{"compound": "I-doped ZnTe (F-43m, 5.6×10²⁰ cm⁻³, 3.12% of Te sites substituted)", "system": "regular array of uncharged dopant atoms, r2SCAN+rVV10-optimized cell of the undoped host, spin-orbit effects omitted", "method": "HSE06 on r²SCAN geometries", "remark": "not checked against measurements", "CBM-referenced L-valley energy of the dopant-free host [eV]": 0.396, "doping-induced change in the conduction valley offset E_L − E_c [eV]": 0.012}